Calculated properties

When magnesium nitride in P63/mmc, #194 (+2% isotropic strain within the (0001) plane) is calculated with PBEsol (remark: doubtful), the κ_ph ∥ c at 300 K is 10.92 W m⁻¹ K⁻¹.

When MgLaZn2In in I-4m2, #119 is calculated with TM (remark: doubtful: the cell isn't fully relaxed), the electronic density of states near the Fermi level (within about 0.2 eV) is 0.595 states/eV per atom.

We ran HSE06 on CsK2Cu3As2 in R-3m, #166 (P = 4 GPa) and found that its calculated VBM–CBM gap is 1.75 eV.

We ran PBEsol+DMFT on lithium niobate-type TiFeO3 and found that its largest long-lived d-shell local moment in the paramagnetic state is 3.779 μB and its instantaneous d-shell moment (maximum over sites) is 3.816 μB.

We ran PBEsol on BeGeP2 in I-42d and found that its ΔH_f is -0.28 eV/atom.

When ordered Zr0.5Ti0.5MoSi in P4mm, #99 is calculated with HSE06 (remark: doubtful: the cell is unstable against strain in DFT), the elastic tensor component C11 is 191.7 GPa, the elastic tensor component C12 is 238.9 GPa, the elastic tensor component C13 is 106.2 GPa, the elastic tensor component C33 is 380.5 GPa and the elastic tensor component C44 is 75.75 GPa.

We ran HSE06 on PdInNiSn2 in P3m1, #156 and found that its calculated VBM–CBM gap is 0.00 eV.

When Ca2CdO3 in Immm, #71 is calculated with vdW-DF3-opt2 (remark: without LO-TO splitting), the highest phonon wavenumber at q = 0 (without LO–TO splitting) is 722 cm⁻¹.

When Heusler MnCo2Ti in Fm-3m is calculated with LDA, the electronic density of states near the Fermi level (within about 0.2 eV) is 0.642 states/eV per atom, the average Fermi velocity is 2.570 10⁵ m/s, the spin polarization near the Fermi level is 1.61 % and the maximum local spin moment is 2.786 μB.

When ordered Cd0.2Mg0.2Zn0.6S0.4Te0.6 in Cm, #8 is calculated with PBEsol, the ΔH_f is -0.65 eV/atom.

When TaRuCoAl in P4mm is calculated with LDA, the ΔH_f is -0.51 eV/atom.

When TaNi5 in Cmmm, #65 is calculated with MACE-MPA-0 (machine-learned potential), the ΔH_f is -0.25 eV/atom.

We ran PBEsol on Ca2ZnAl in Cmcm, #63 and found that its average volume per atom is 24.2 A^3/atom.

When Ag2AuTlTiTe4 in P-42m, #111 is calculated with r²SCAN, the conduction-band effective mass is 1.51 m_e.

When K3Au2I in P4/mmm, #123 is calculated with HSE06 (remark: doubtful: it includes the strain energy of another functional's geometry), the ΔH_f is -0.66 eV/atom.

When Sr2Au3Ga in Pmm2, #25 is calculated with PBEsol, the average volume per atom is 24.4 A^3/atom.